Simulation summary

1. HfF4 bulk (C2/c), etch reaction HfF4(s) + 4 HBr(g) → HfBr4(g) + 4 HF(g): rev-vdW-DF2//r2SCAN+rVV10 (remark: only r2SCAN+rVV10 has a lab check's verdict) overall reaction energy per atom removed 2.85 eV
2. ScF3(100) at its fivefold site, reaction Sc* + 3 F* + 3 H(Me2amd)(g) → Sc vacancy + Sc(Me2amd)3(g) + 3 HF(g) (Me2amd = N,N'-dimethylacetamidinate) at a top Sc atom (originally bonded to 5 F), 1.62 nm² cell: rev-vdW-DF2//r2SCAN+rVV10 (remark: r2SCAN+rVV10 missed its lab check on which materials etch; the vacancy's form may be peculiar to r2SCAN+rVV10) overall reaction energy per atom removed 6.22 eV
3. fluorinated bixbyite In2O3(111), F areal density 3.4 × 10¹⁴ cm⁻², reaction In* + 3 F* + 2 H(Me2amd)(g) → In vacancy + InF(Me2amd)2(g) + 2 HF(g) (Me2amd = N,N'-dimethylacetamidinate) at a top In atom (originally bonded to 3 O and 3 F), 1.78 nm² cell: ωB97M-V//r2SCAN+rVV10 (remark: r2SCAN+rVV10 missed its lab check on which materials etch) overall reaction energy per atom removed 5.85 eV
4. crystalline Cu (Fm-3m), etch reaction Cu(s) + HCl(g) + 2 PMe3(g) → CuCl(PMe3)2(g) + 0.5 H2(g): rev-vdW-DF2//r2SCAN+rVV10 (remark: only r2SCAN+rVV10 has a lab check's verdict) overall reaction energy per atom removed -1.05 eV
5. α-AlF3(01-12) at its fivefold site, reaction Al* + 3 F* + 2 H2(g) → Al vacancy + AlH2F(g) + 2 HF(g) at a top Al atom (originally bonded to 5 F), 1.92 nm² cell: HSE06-D3(BJ)//r2SCAN+rVV10 (remark: r2SCAN+rVV10 missed its lab check on which materials etch) overall reaction energy per atom removed 8.34 eV
6. F-covered monoclinic ZrO2(-111), 18.0 F atoms/nm², reaction Zr* + 4 F* + 3 CH4(g) → Zr vacancy + ZrF(CH3)3(g) + 3 HF(g) at a top Zr atom (originally bonded to already come out onto the surface, 6.4 Å from its site, and has 6 F), in a rebuilt form of the surface, 1.33 nm² cell: r2SCAN+rVV10 (remark: this method missed its lab check on which materials etch; the surface has many rebuilt forms, and lower ones may exist; the surface is metastable, as it has a lower form) overall reaction energy per atom removed 9.96 eV
7. ZnCl2 bulk (Pna21), etch reaction ZnCl2(s) + NMe3(g) → ZnCl2(NMe3)(g): r2SCAN+rVV10 overall reaction energy per atom removed 0.45 eV
8. adsorbate-free α-Al2O3(0001), reaction Al* + 3 HCl(g) + pyridine(g) → Al vacancy holding 3 H + AlCl3(py)(g) (py = pyridine) at a top Al atom (originally bonded to 3 O), 1.37 nm² cell: r2SCAN+rVV10 (remark: not checked against measurements) overall reaction energy per atom removed -3.23 eV
9. SnF4 bulk (I4/mmm), etch reaction SnF4(s) + 4 Hacac(g) → Sn(acac)4(g) + 4 HF(g): HSE06-D3(BJ)//r2SCAN+rVV10 (remark: only r2SCAN+rVV10 has a lab check's verdict) overall reaction energy per atom removed 2.22 eV
10. ZnF2 (110) surface, reaction Zn* + 2 F* + CH4(g) → Zn vacancy + ZnF(CH3)(g) + HF(g) at a top Zn atom (originally bonded to 5 F), 1.65 nm² cell: ωB97M-V//r2SCAN+rVV10 (remark: r2SCAN+rVV10 missed its lab check on which materials etch) overall reaction energy per atom removed 4.44 eV
11. HfF4(100) with one added HfF4 unit, reaction Hf* + 4 F* + 2 HBr(g) → HfF2Br2(g) + 2 HF(g) at the added Hf atom (originally bonded to 6 F), 1.52 nm² cell: rev-vdW-DF2//r2SCAN+rVV10 (remark: r2SCAN+rVV10 missed its lab check on which materials etch) overall reaction energy per atom removed 1.83 eV
12. CuI (110) surface, reaction Cu* + I* + TMEDA(g) → Cu vacancy + CuI(TMEDA)(g) (TMEDA = tetramethylethylenediamine) at a top Cu atom (originally bonded to 3 I), 1.52 nm² cell: RPBE//r2SCAN+rVV10 (remark: not checked against measurements; includes a rearrangement of the surface; the vacancy's form may be peculiar to r2SCAN+rVV10) overall reaction energy per atom removed 0.34 eV
13. MgCl2 bulk (R-3m), etch reaction MgCl2(s) + HI(g) → MgClI(g) + HCl(g): RPBE//r2SCAN+rVV10 (remark: only r2SCAN+rVV10 has a lab check's verdict) overall reaction energy per atom removed 1.46 eV
14. amorphous form of AlOF, reaction Al* + 3 F* + 2 NH3(g) → Al vacancy + AlF3(NH3)2(g) at a top Al atom (originally bonded to 4 F and 2 O), in a rebuilt form of the surface, 1.39 nm² cell: r2SCAN+rVV10 (remark: not checked against measurements; one site of one small amorphous model) overall reaction energy per atom removed 2.74 eV
15. CoCl2 bulk (R-3m), etch reaction CoCl2(s) + 2 HCOOH(g) → Co(HCOO)2(g) + 2 HCl(g): r2SCAN+rVV10 overall reaction energy per atom removed 2.67 eV
16. fluorinated monoclinic ZrO2(-111), with 18.0 F per nm², reaction Zr* + 4 F* + Zn(C2H5)2(g) → Zr vacancy + ZrF3(C2H5)(g) + ZnF(C2H5)(g) at a top Zr atom (originally bonded to already come out onto the surface, 6.4 Å from its site, and has 6 F), in a rebuilt form of the surface, 1.33 nm² cell: rev-vdW-DF2//r2SCAN+rVV10 (remark: r2SCAN+rVV10 missed its lab check on which materials etch; the surface has many rebuilt forms, and lower ones may exist; the surface is metastable, as it has a lower form) overall reaction energy per atom removed 3.13 eV
17. YF3 (010) surface, reaction Y* + 3 F* + H(Me2amd)(g) → Y vacancy + YF2(Me2amd)(g) + HF(g) (Me2amd = N,N'-dimethylacetamidinate) at a top Y atom (originally bonded to 8 F), 1.66 nm² cell: r2SCAN+rVV10 (remark: this method missed its lab check on which materials etch) overall reaction energy per atom removed 6.55 eV
18. fluorinated β-Ga2O3(010), with 11.6 F per nm², reaction Ga* + 3 F* + 2 C2H6(g) → Ga vacancy + GaF(C2H5)2(g) + 2 HF(g) at a top Ga atom (originally bonded to 3 F and 2 O), 1.37 nm² cell: ωB97M-V//r2SCAN+rVV10 (remark: r2SCAN+rVV10 missed its lab check on which materials etch; the surface is metastable, as it has a lower form) overall reaction energy per atom removed 6.53 eV
19. GaF3(01-12) slab with one more GaF3 unit, reaction Ga* + 3 F* + 2 Hhfac(g) → GaF(hfac)2(g) + 2 HF(g) at the added Ga atom (originally bonded to 6 F), 2.01 nm² cell: ωB97M-V//r2SCAN+rVV10 (remark: r2SCAN+rVV10 missed its lab check on which materials etch) overall reaction energy per atom removed 1.73 eV
20. fluorinated monoclinic HfO2(-111), with 18.3 F per nm², reaction Hf* + 4 F* + CH3CN(g) → Hf vacancy + HfF4(CH3CN)(g) at a top Hf atom (originally bonded to already come out onto the surface, 6.3 Å from its site, and has 6 F), in a rebuilt form of the surface, 1.31 nm² cell: rev-vdW-DF2//r2SCAN+rVV10 (remark: not checked against measurements; the surface has many rebuilt forms, and lower ones may exist; the surface is metastable, as it has a lower form) overall reaction energy per atom removed 1.50 eV
21. bulk NiCl2 (R-3m), etch reaction NiCl2(s) + Hhfac(g) → NiCl(hfac)(g) + HCl(g): RPBE//r2SCAN+rVV10 (remark: only r2SCAN+rVV10 has a lab check's verdict) overall reaction energy per atom removed 0.92 eV
22. fluorinated wurtzite ZnO(10-10), with 11.9 F per nm², reaction Zn* + 2 F* + PMe3(g) → Zn vacancy + ZnF2(PMe3)(g) at a top Zn atom (originally bonded to 4 F and 1 O), 1.34 nm² cell: ωB97M-V//r2SCAN+rVV10 (remark: not checked against measurements; the surface is metastable, as it has a lower form) overall reaction energy per atom removed 1.69 eV
23. InF3 (01-12) surface, reaction In* + 3 F* + 2 Zn(C2H5)2(g) → In vacancy + InF(C2H5)2(g) + 2 ZnF(C2H5)(g) at a top In atom (originally bonded to 6 F), 1.17 nm² cell: r2SCAN+rVV10 (remark: this method missed its lab check on which materials etch) overall reaction energy per atom removed 3.89 eV
24. bulk MgF2 (P42/mnm), etch reaction MgF2(s) + 2 pyridine(g) → MgF2(py)2(g) (py = pyridine): RPBE//r2SCAN+rVV10 (remark: only r2SCAN+rVV10 has a lab check's verdict) overall reaction energy per atom removed 1.13 eV